(001)-oriented polar orthorhombic Hf0.5Zr0.5O2 (space group Pca2_1) between short-circuited (110)-oriented tungsten electrodes, 8 cation planes thick, ordered alloy, bcc W strained to fit the film, abrupt single-domain model, polarization counted from cubic fluorite, with Pt in place of the metal of the electrode's first plane at its top interface, at the bottom electrode
functional: PBEsol on r2SCAN+rVV10 geometries
remark: the same calculation in r2SCAN+rVV10 missed its lab check; an electrode reconstructed; includes any change in the interface's bonding
change in electron barrier height on polarisation reversal (pointing away from the electrode minus towards it): -0.29 eV

reaction Pt(CO)* → Pt* + CO* on Si-terminated PtSi(011) (axes b < a < c) precovered with 5.1 Cl per nm², surface cell area 1.58 nm²
functional: rev-vdW-DF2
remark: this method puts whole depositions too far uphill; the surface itself rearranges
reaction energy relative to isolated adsorbed species, without coadsorbate interactions: 1.37 eV

In-Ga-Zn oxide (amorphous, 3:1:1 metal atomic ratio), O atom (bonded to 2 In and 2 Zn at 1.94 to 2.32 Å), defect-free, melt-quenched sample 5
functional: LAK on r2SCAN geometries
remark: such values missed their lab check; a learned potential made the glass
¹⁷O quadrupolar coupling constant C_Q: -1.79 MHz

Si–Si bond rupture in aqueous medium with OH⁻ as the etching species (silicon represented by the cluster Si(SiH3)F2–SiH3), associative pathway, 2 additional explicit waters, etchant concentration 1 mol/L
functional: LC-ωPBE-D3(BJ)/SMD//B3LYP-D4
remark: this method missed its lab check
ΔG‡ at 25 °C (maximum rise in G from the reactants or any prior minimum): 54.5 kJ/mol
log₁₀(k_TST/s⁻¹) per bond (25 °C, [etchant] = 1 M): 3.2